GGA-PBEsol gives single-layer Ga₂S₃ with an α-In₂Se₃-type structure (at -2% biaxial strain, in a form with sixfold metals and the middle anion off-centre, on the polar form's lattice) (remark: not checked against measurements) a relative energy with respect to the polar structure of 99.86 meV per 5-atom cell.
r²SCAN+rVV10 predicts that an α-In₂Se₃-type monolayer of Ga₂S₂Se (S-Ga-Se-Ga-S from the bottom) (lowest form kept from a search in a 1×1 cell, on the polar form's lattice, space group Cm) (remark: not checked against measurements; only roughly relaxed, and may have returned to the polar or another known form) has a relative energy with respect to the polar structure of 48.00 meV per 5-atom cell, an absolute potential difference between the vacua on its two sides of 0.78 V and an out-of-plane distance Δz between the two surface atomic planes of 6.10 Å.
LDA gives an α-In2Se3-type monolayer of AlInSeTe2 (Te-Al-Se-In-Te from the bottom) (the polar form is the one with its fourfold metal below, in a form that is polar, but stacked as AbBaC, on the polar form's lattice) (remark: not checked against measurements; the gap closes away from the polar form, so it's sensitive to the k-mesh) a relative energy with respect to the polar structure of 14.10 meV per 5-atom cell.
r²SCAN+rVV10 predicts that an α-In₂Se₃-type monolayer of In₂SeTe₂ (Te-In-Se-In-Te from the bottom) (in a form that is polar, but stacked as AbBaC, on the polar form's lattice) (remark: not checked against measurements) has a relative energy with respect to the polar structure of 14.00 meV per 5-atom cell.